DFT results

When a substitutional vanadium impurity at the silicon site in β-silicon nitride (net charge +1 e) is calculated with HSE06, the on-site force constant of V along the softest direction is 35.4 eV/Å², the on-site force constant of V along the intermediate principal axis is 41.1 eV/Å² and the V self-force constant along the stiffest principal axis is 48.3 eV/Å².

We ran ωB97X-D3(BJ) on gaseous MnCp(CO)(PF3)⁻ (doublet, anion of: carbonyl(cyclopentadienyl)(trifluorophosphine)manganese) and found that its E$_{ZPE}$ is 2.796 eV.

When the surface reaction SiH(CH$_{3}$)$_{3}$* → Si(CH$_{3}$)$_{3}$* + H* over Ru(0001) in the presence of 2.5 adsorbed acac groups per nm² (1.59 nm² cell, acac: acetylacetonate) is calculated with harmonic transition-state theory on optB88-vdW//rev-vdW-DF2 (remark: the same calculation in rev-vdW-DF2 missed its lab check on clean surfaces' barriers; the barrier may be far too high, as the top wasn't joined to the reactant; no saddle, as the path falls straight to the products; may be too fast, as any rise to the separated fragments isn't counted), the log10 of the forward rate constant in s⁻¹ at 200 °C is 8.5, the log10 of the forward rate constant in s⁻¹ at 300 °C is 9.0 and the log10 of the forward rate constant in s⁻¹ at 400 °C is 9.4.

When the etch step (*NH)(*O)SiF2 + H2O(g) → (*O)SiF2(OH) + *NH2 (H2O breaking the Si-N back bond; once the site has reacted with 1 HF) on amorphous Si$_{2}$N$_{2}$O with NH$_{2}$, OH and NH surface densities of 1.7, 3.4 and 3.4 nm⁻², respectively (at the Si coordinated before reaction to two F (1.58, 1.60 Å), one O (1.62 Å) and one N (1.68 Å), the 1.68 Å bond breaking, 1.18 nm² cell) is calculated with rev-vdW-DF2//r2SCAN+rVV10 (remark: not checked against measurements; one patch of a glass that a learned potential made; one site of one small amorphous model; the surface is metastable, as it has a lower form), the reactant adsorption energy (negative if bound) is -0.65 eV.

When polar orthorhombic HfO$_{2}$ with Ti substituting for 6.25% of the cations ((001) film, +2% biaxial strain, Hf$_{30}$Ti$_{2}$O$_{64}$ SQS cell, homogeneous polarization switching via Pbcm with O crossing the cation planes) is calculated with r2SCAN+rVV10 (remark: not checked against measurements), the activation barrier for ferroelectric switching is 166.6 meV per formula unit, the total energy change on polarization reversal with the dopant configuration frozen is 0.1 meV per formula unit and the switched charge density along c divided by two (P$_{s}$) is 74.5 μC/cm2.

We ran RPBE//rev-vdW-DF2 on the reaction MoH* + H* → Mo* + H2* on Mo/Si-terminated tetragonal MoSi2(110) (remark: this method puts whole depositions too far uphill) and found that its surface reaction energy ΔE, each adsorbate in its own cell is 0.13 eV.

We ran HSE06 ΔSCF on r2SCAN geometries on the O atom (of those within 4 Å) whose 1s level changes most at an O vacancy (charge 0) in amorphous gallium-zinc oxide (1:2 Ga:Zn) (remark: not checked against measurements; a learned potential made the glass; some sites include a lasting rearrangement of the glass) and found that its site-averaged oxygen 1s core-electron binding energy shift (ΔCEBE) for the 5 sites bonded to 1 gallium and 3 zinc atoms, relative to the oxygen mean in the defect-free film is -0.24 eV and its average O 1s binding energy shift of the 8 O atoms coordinated by 4 Zn, with respect to the O average in the defect-free film is -0.54 eV.

When an N atom (bonded to 2 C and Sb) of intact adsorbed Sb(NMe2)3 on adsorbate-free Cu (111) facet (surface concentration Γ = 1.14 nm⁻²) is calculated with RPBE ΔSCF on r2SCAN+rVV10 geometries (remark: not checked against measurements), the core-level N 1s binding-energy shift (relative to N bonded to 2 C and Sb in gaseous Sb(NMe2)3, after adding the adsorbate-free surface's work function) is -1.09 eV.

When an O atom (bonded to 2 In and 2 Zn at 1.96 to 2.58 Å) in amorphous indium-zinc oxide (2:1 In:Zn) (pristine, quenched model 8) is calculated with r²SCAN (remark: such values missed their lab check; a learned potential made the glass), the NQCC C_Q for ¹⁷O is 2.74 MHz and the quadrupolar asymmetry is 0.72.

When a freestanding ($\bar{1}$11)-oriented monoclinic HfO$_{2}$ (P21/c) thin film with a thickness of 6 cation layers (H$_{2}$O-covered faces (2 per face), doped with 2 La on Hf sites and 1 O vacancy per 44 Å² cell, dopants at the film center) is calculated with r2SCAN+rVV10 (remark: not checked against measurements; sensitive to the arrangement of H), the magnitude of the dopant-induced change in the vacuum potential step across the slab is 0.32 eV.

We ran r2SCAN on HSE06 geometries on N on O's site next to N on O's site in monoclinic ZrO2 in P21/c (charge -1, spin 1/2, on the O site with 4 Zr at a mean 2.21 Å and the O site with 4 Zr at a mean 2.21 Å, about Ci symmetry, nucleus: Zr with 6 O at 2.07 to 2.27 Å and 1 N at 2.27 Å, 2.27 Å from the atom with the most spin, mean of 2 alike) (remark: this charge is never the stable one; the isotropic part is numerically unsure by about 3 MHz; the isotropic part lacks core polarization; in a test radical the isotropic part was over 25% off the all-electron value) and found that its ⁹¹Zr isotropic hyperfine coupling constant is -11.0 MHz.

When the second transition state of F⁻ attack on the SnO model cluster Sn(OH)-OSnOH in aqueous solution (Sn–O cleavage pathway) (3 further explicit waters, etchant at 1 mol/L, a path on which the metal first binds the new group; at this point: Sn-O breaks) is calculated with ωB97M-V/SMD//B3LYP-D4, the Wiberg bond order (WBO) of the tin–oxygen bond to the leaving group is 0.06, the IAO net charge q(Sn) of the central atom is 1.11 e and the IAO partial charge of the leaving oxygen atom is -0.94 e.

When a substitutional carbon impurity at the nitrogen site neighboring a missing aluminum atom in wurtzite aluminum nitride in P6$_{3}$mc (total magnetic moment 0 μB for q = 0 and 1 μB for q = -1, metastable configuration at q = -1) is calculated with DD-r2SCAN (remark: it has rearranged away from the named sites; one charge is never the lowest (negative U); the same atoms are lower as another defect; such values missed their lab check), the E$_{em}$^vert (e⁻ capture, initial q = 0) is 1.18 eV, the vertical optical ionization energy, electron to the conduction band, initial charge state -1 is 3.18 eV, the vertical PL energy, valence band hole captured by the defect at q = -1 is 3.46 eV and the Franck-Condon photoionization energy for hole release from charge 0 is 5.46 eV.

We ran r2SCAN+rVV10//rev-vdW-DF2 on the reaction CHCHCHCHCCH* → CHCCHCHCHC* + H* on N/Ti-terminated TiN(100) (remark: not checked against measurements) and found that its surface reaction energy ΔE, each adsorbate in its own cell is 0.84 eV.

When Sb on Si's site in ZrSi2 in Cmcm (the lowest of the inequivalent sites) is calculated with PBEsol on r2SCAN geometries (remark: not checked against measurements), the defect formation energy of dissolved Sb, chemical potentials fixed by bulk Sb and bulk Si is 0.91 eV.

We ran RPBE on r2SCAN geometries on hafnium diffusion by exchange with a vacancy in ruthenium aluminide in Pm$\bar{3}$m (at an Al lattice site with a paired Al vacancy, rich limits bounded by the pure elements or by spontaneously forming vacancies, no competing compounds included) (remark: the same calculation in r2SCAN missed its lab check; a structure wasn't relaxed in its final electronic state; the vacancy wasn't relaxed in its final electronic state; diffusion in real samples may be far faster) and found that its E$_{a}$ for diffusion, equilibrium c$_{v}$, Ru-rich is 5.36 eV and its E$_{a}$ for diffusion, equilibrium c$_{v}$, Al-rich is 6.63 eV.

When C2 on η2-CuAl(001), Al/Cu termination, axes chosen so that b < c < a is calculated with rev-vdW-DF2, the nearest surface Al distance from adsorbate C is 1.94 angstrom, the nearest surface Cu distance from adsorbate C is 2.20 angstrom and the intra-adsorbate C–C bond length is 1.27 angstrom.

When polar orthorhombic (Pca21) Hf0.5Zr0.5O2 with Si on 3.12% of the cation sites and uncompensated vacancies on 3.12% of the O sites (stress-free, one quasi-random Zr16Hf15SiO62 cell, uniform polarization reversal with the polar and spacer layers swapping roles) is calculated with r2SCAN+rVV10 (remark: not checked against measurements), the total energy change on polarization reversal with the dopant configuration frozen is 20.7 meV per formula unit and the switched charge density along c divided by two (P$_{s}$) is 52.4 μC/cm2.

We ran TASK on interstitial O near the interface of SiO2 on Si0.5Ge0.5(001) strained to Si (0.8 Å into the Si0.5Ge0.5 from interface 2, bonded to 2 Si at charge 0, bonded to 2 Si at charge -2) (remark: one site in one model; shallow levels aren't counted; the defect moves or rebonds away from this site) and found that its equilibrium defect charge state across the full band gap of Si$_{0.5}$Ge$_{0.5}$ is 0.00 e.

We ran ωB97M-V/C-PCM//B3LYP-D4 on the aqueous cleavage of the Si-Si bond of SiH2(SiH3)-SiH3 (a cluster model of silicon) by OH⁻ (no further explicit waters, etchant at 1 mol/L, associative path) (remark: this method missed its lab check; the change with temperature is unreliable; with so few waters the barrier may be far off) and found that its lg(k/s⁻¹) per bond from Eyring theory at 80 °C and c(etchant) = 1 mol/L is 8.7.

We ran optB88-vdW//rev-vdW-DF2 on SiFI₃* → SiFI₂* + I* on the Si/Ti-terminated C54-TiSi₂(131) surface (lattice parameters a < b < c) (remark: the same calculation in rev-vdW-DF2 missed its lab check; it probably has a faster way to split; no saddle, as the path falls straight to the products; the top lies below the separated reactants or products) and found that its E$_{a}$,app along the proposed path (gas-phase reactant as reference) is -2.74 eV.

We ran r²SCAN on an O atom (bonded to 2 Ga; to 3 Ga without the defect; 3.03 Å from the defect) at interstitial H (charge -1; as H on metal; nearest metals Ga at 1.5 Å, Ga at 2.4 Å, Ga at 2.8 Å, Ga at 3.1 Å and Ga at 3.3 Å) in amorphous In-Ga-Zn oxide (In:Ga:Zn = 2:3:1) (remark: such values missed their lab check; a learned potential made the glass; usually not the lowest form at this charge; includes a lasting rearrangement of the glass) and found that its NQCC C_Q for ¹⁷O is -4.63 MHz and its quadrupolar asymmetry is 0.57.

When an O atom (of a hydroxyl; neighbours Zn at 2.05 Å (which has 5 O), Zn at 2.08 Å (5 O), In at 2.34 Å (5 O); H at 0.973 Å; 0.97 Å from the defect) at interstitial H (charge +1; as a hydroxyl; nearest metals Zn at 2.5 Å, Zn at 2.6 Å, In at 2.7 Å, Zn at 2.9 Å and Zn at 3.0 Å) in amorphous InGaZnO4 (cooled at 3 K/ps) (1 eV broadening, energy scale calibrated to ZnO's measured peak) is calculated with r2SCAN with half a core hole (remark: not checked against measurements; a learned potential made the glass), the peak absorption cross section at the oxygen K edge (1st peak out of 2) is 1.32 Mb and the peak absorption cross section at the oxygen K edge (2nd peak out of 2) is 0.58 Mb.

When a substitutional bismuth impurity at the boron site in zirconium diboride in P6/mmm is calculated with PBEsol on r2SCAN geometries (remark: not checked against measurements; may not be converged with the cell's size), the defect formation energy of dissolved Bi, chemical potentials fixed by bulk Bi and bulk B is 9.77 eV.

We ran optB88-vdW//rev-vdW-DF2 on the reaction SiHCl3* → SiHCl2* + Cl* on Si-terminated CoSi2(111) precovered with 3.4 acac per nm² (1.49 nm² cell, acac: acetylacetonate) (remark: the same calculation in rev-vdW-DF2 missed its lab check on clean surfaces' barriers; the layer has a lower arrangement that the search missed; the barrier may be too high, as the path starts above the reactants' lowest state; counts from the reactant's rearranged layer; the top may be too high, as its layer is in a higher form than the reactant's; the barrier may be too low, as DFT didn't follow the whole path) and found that its E$_{TS}$ − E(gas-phase reactant) is 1.33 eV.

When an ordered monolayer of the thiol C10H5F17S (R-SH → RS* + H*, R = 1H,1H,2H,2H-perfluorodecyl, H* on a surface anion) on rutile SnO$_{2}$, clean (110) surface is calculated with rev-vdW-DF2 (remark: not checked against measurements; sensitive to the slab's thickness; a small difference, which magnifies errors), the energy change per molecule added on taking the packing density from 1.86 to 2.33 per nm² (negative if energy is released) is -2.2 eV and the energy change per molecule added on taking the packing density from 2.33 to 3.11 per nm² (negative if energy is released) is -2.1 eV.

We ran r²SCAN on a boron substitutional neighboring an antimony substitutional in alpha-germanium (at the measured lattice, charge 0, C3v symmetry, local vibrational mode: the 2nd highest of 2, mainly a stretch of Sb-B) and found that its harmonic vibrational frequency shift on substituting ¹⁰B for the defect's ¹¹B is 22.8 cm^-1.

When a substitutional manganese impurity at the hafnium site in HZO in Pc (polar orthorhombic phase, Hf and Zr in alternate (001) planes, charge +1, spin 2, about C1 symmetry, nucleus: Zr with 7 O at 2.02 to 2.33 Å, 3.28 Å from the atom with the most spin) is calculated with r2SCAN on HSE06 geometries (remark: a state with opposed spins is lower; the ground state is unsure), the spin-up minus spin-down electron count in the atom's Voronoi cell is 0.004 electrons.

When the reaction SiH3* → SiH2* + H* (decomposition of an adsorbed fragment; the group's H moves to a surface In atom that is two bonds from its site, and its Si atom bonds to a surface As atom that is bonded to its site) at two bonded surface atoms (In-SiH3 and As-H) on otherwise clean InAs(110) surface (surface cell area 1.57 nm²) is calculated with r2SCAN+rVV10 (remark: this method missed its lab check on barriers), the activation energy barrier (E$_{a}$) is 1.54 eV and the reverse barrier is 0.66 eV.

When the intermediate in the aqueous oxidation of the Si-H bond of SiH2(SiH3)-H (a cluster model of silicon) by H2O2 with HF (3 further explicit waters, etchant at 1 mol/L, its parts already together, multistep oxidation; at this point: adduct) is calculated with ωB97M-V/SMD//B3LYP-D4, the Wiberg bond order (WBO) of the silicon–hydrogen bond to the leaving group is 0.72, the IAO net charge q(Si) of the central atom is 0.58 e, the IAO partial charge of the leaving hydrogen atom is -0.29 e and the Wiberg bond index (WBI) for the new Si-F bond is 0.28.

When an O atom (bonded to 2 Al at 1.78 to 1.81 Å and 1 In at 2.15 Å; 4.8 Å from the defect's centre; 1.2 Å into the amorphous Al2O3 from the interface) at an In dangling bond (backed by two P and one O) (charge +1; 0.9 Å into the InP from the interface) in a stack of Al$_{2}$O$_{3}$ on InP(001) with In termination is calculated with PBEsol ΔSCF on HSE06 geometries (remark: atoms' shifts narrowly missed their lab check; one small model of the interface; includes a wider rearrangement of the stack), the O 1s core-electron binding energy shift (ΔCEBE), zeroed at the interior average of the amorphous Al$_{2}$O$_{3}$ film without the defect is 0.30 eV, the initial-state (IS) core-level shift ΔE$_{IS}$ of O 1s, with the mean binding energy inside the defect-free amorphous Al$_{2}$O$_{3}$ taken as zero is 0.97 eV and the final-state term in ΔE$_{B}$(O 1s), taking the interior mean of the defect-free amorphous Al$_{2}$O$_{3}$ as zero is -0.67 eV.

We ran rev-vdW-DF2 on an isolated Cr adatom on graphene (remark: the same calculation in r2SCAN+rVV10 missed its lab check on metal adatoms) and found that its adsorption energy relative to the free atom (negative = bound) is -0.424 eV.